Within r2SCAN+rVV10 on r2SCAN geometries, decohesion at a (111) layer of calcium atoms substituting for rhodium in Rh (Fm$\bar{3}$m) (4.0 Ca per nm² or 1 per 4 primitive cells of the plane, neutral cell, cut between atomic planes 2.19 Å apart) (remark: the same calculation in r2SCAN missed its lab check; r2SCAN probably overstates the clean faces' magnetism) is found to have a segregation energy per Ca atom from the bulk to the relaxed fracture surface (negative for an embrittler) of -1.97 eV and a change in relaxed work of separation ΔW$_{sep}$/W$_{sep}$,0 relative to the pure crystal of -23.7 %.